Simulation summary

crystal & case & theory & remark & Zr 3d5/2 core-electron binding energy (CEBE) from the adsorbate-free substrate's vacuum level on a scale anchored to one measured line [eV] \\
\hline
bare monoclinic ZrO2(-111) & surface Zr atom (bonded to 6 O, and to Cl of the adsorbate; 1.4 Å below the adsorbate-free surface's top heavy atom; one of 2 alike) beside reacted AlCl3 (split into AlCl2 (on O and Zr) and Cl (on Zr)), coverage 0.75 per nm² & HSE06 ΔSCF on r2SCAN+rVV10 geometries & its lab check passed, but had no case like this; its calibration, in a metal, may not carry over; other products may be lower; less sure for a transition metal in a compound & 186.78 \\